Computed values

RPA+ on HSE06's orbitals run on 4H-SiC, Mn_i migration, doubly positive, unpaired electrons: 5 (remark: this method missed its lab check) finished: migration barrier (within the (0 0 1) plane) = 2.39 eV
HSE06 run on monoclinic HfO2 (space group No. 14), Ti_i migration, net charge +4 finished: migration barrier (along [1 0 1]) = 2.32 eV